MgScGaO4 (No. 160) was studied in r2SCAN meta-GGA, where its ΔEf equals -2.95 eV per atom. Within GGA-PBE, Pd5Pt4Pb (No. 65) is found to have a ΔE vs. competing phases of 32 meV per atom. BaFeAs2 (No. 11) was studied in GGA-PBE, where its net magnetic moment μ equals 0.00 μ_B/atom. Within r2SCAN+rVV10, NH4FeS2 (No. 15) is found to have a ρ_calc of 2.25 g/cm^3, a ΔE vs. competing phases of -32 meV per atom and an E_coh of 3.62 eV per atom.